Calculated properties

cleavage of hydrogen from surface-bound CH2C, with CHC and H both staying adsorbed, on CoSi2(111) terminated by silicon; harmonic transition-state theory on RPBE//rev-vdW-DF2; log10 of the forward rate constant in s⁻¹ (200 °C) -0.8; log10 of the forward rate constant in s⁻¹ (300 °C) 1.4; log10 of the forward rate constant in s⁻¹ (400 °C) 3.0; log10 of the backward rate constant in s⁻¹ (300 °C, per site at unit coverages) 3.2
reaction Al(C2H5)2(Cp)* → Al(C2H5)2* + (Cp)* on Al/Co-terminated CoAl(110); harmonic transition-state theory on r2SCAN+rVV10//rev-vdW-DF2 (remark: the same calculation in rev-vdW-DF2 missed its lab check on barriers; the program warned about an electronic state; no saddle was found on the path; the slab's lower magnetic state isn't used); log10 of the forward rate constant in s⁻¹ (200 °C) 7.1; log10 of the forward rate constant in s⁻¹ (300 °C) 8.6; log10 of the forward rate constant in s⁻¹ (400 °C) 9.6; log10 of the backward rate constant in s⁻¹ (300 °C, per site at unit coverages) 10.2; log10 of the reaction probability per collision from the gas (300 °C) 0.0